First-principles data

r2SCAN+rVV10 predicts that C₂₀H₂₀N₆NiO₁₀ (space group P1̄) has an elastic tensor component C45 of -6.8 GPa, an elastic tensor component C46 of 2.6 GPa and an elastic tensor component C56 of -4.9 GPa.

r²SCAN predicts that Zr2TiNi3PdAs4 (space group Pm) has an elastic tensor component C46 of -0.4 GPa.

r²SCAN predicts that B33 NiHf has an elastic tensor component C44 of 96.0 GPa, an elastic tensor component C55 of 88.0 GPa and an elastic tensor component C66 of 2.8 GPa.

r²SCAN predicts that La3CuO6 (space group P2/m) has an elastic tensor component C11 of 196 GPa, an elastic tensor component C12 of 91.3 GPa, an elastic tensor component C13 of 107 GPa, an elastic tensor component C22 of 284 GPa, an elastic tensor component C23 of 55.9 GPa and an elastic tensor component C33 of 191 GPa.